Computed values

formula; space group; method; result
pyrochlore Y2Hf2O7; Fd-3m; DFT (r2SCAN); bulk modulus 182 GPa
ZrSnO4; I-4m2, tetragonal; hybrid DFT (HSE06); computed band gap 5.0 eV
Ti4Co3Cu; Pmmm, orthorhombic; DFT (r2SCAN); computed band gap 0.0 eV
ZnSnGe2O6; C2/c, monoclinic; hybrid DFT (HSE06); "computed least direct gap 3.42 eV; computed band gap with spin-orbit coupling 3.32 eV; computed least direct gap with spin-orbit coupling 3.41 eV"
LaAuGe; P6_3/mmc, hexagonal; hybrid DFT (HSE06); computed band gap with spin-orbit coupling 0.00 eV
WGe2; Pnma; DFT (r2SCAN); "reflectance (450 nm) 48 %; reflectance (550 nm) 47 %; reflectance (633 nm) 45 %; reflectance (650 nm) 45 %"
ScZr3Zn4; P4/mmm, tetragonal; DFT (r2SCAN); bulk modulus 105 GPa
C16H28N2O5S; P1, triclinic; r2SCAN+rVV10; "mean Bader basin volume (C) 7.7 Å³; mean Bader basin volume (H) 6.5 Å³; mean Bader basin volume (O) 14.9 Å³; mean Bader basin volume (N) 17.0 Å³; mean Bader basin volume (S) 16.0 Å³"